When ordered Cs0.5Rb0.5Li2As0.5P0.5 (Pmm2) is calculated with DFT-PBEsol, the V/N is 24.4 Å³/atom.
When CdPb3S2Se2 (R3m) is calculated with r2SCAN+SOC, the V/N is 26.3 Å³/atom.
We ran r2SCAN+D3(BJ)-ATM on SnInCu (P4_2/mmc) and found that its V/N is 21.1 Å³/atom.
When ReTiMoS6 (P3m1) is calculated with r2SCAN+rVV10, the V/N is 18.2 Å³/atom.
When ordered In0.25Al0.75P0.25Sb0.75 (R3m) is calculated with DFT (LDA), the V/N is 27.4 Å³/atom.
We ran PET-OMat-S (machine-learned potential) on InGeTe2 (R-3m) and found that its V/N is 28.8 Å³/atom.
We ran SCAN+rVV10 on Zn3CdMg2Te6 (P3m1) and found that its V/N is 30.7 Å³/atom.
When HfZnO3 (R3c) is calculated with hybrid DFT (HSE06), the V/N is 11.6 Å³/atom.
We ran AM05 on AlNi2Mg (P4/mmm) (under uniaxial strain of +1.5% in the [110] direction) and found that its V/N is 12.8 Å³/atom.
We ran hybrid DFT (HSE06) on ordered In0.75Ga0.25P0.5As0.5 (Amm2) and found that its V/N is 25.7 Å³/atom.
When Al2Sr2Si2PN5 (P1) is calculated with DFT (r2SCAN), the V/N is 13.8 Å³/atom.
When indium monoselenide (InSe) (Pnnm) is calculated with PET-MAD-S 1.6 (machine-learned potential), the V/N is 27.6 Å³/atom.
When TaScC2 (R-3m) is calculated with hybrid DFT (HSE06), the V/N is 11.6 Å³/atom.
When ordered Pd5Zn0.5Hg0.5 (C2/m) is calculated with DFT-PBEsol, the V/N is 14.8 Å³/atom.
When SbAsS2F2 (Pmn2_1) is calculated with SevenNet-l3i5+D3(BJ) (machine-learned potential) (remark: doubtful: it relaxed to a cell whose proportions differ from the given one's by over 8%), the V/N is 17.5 Å³/atom.
We ran DFT (r2SCAN) on Mo5Nb3 (C2) and found that its V/N is 16.4 Å³/atom.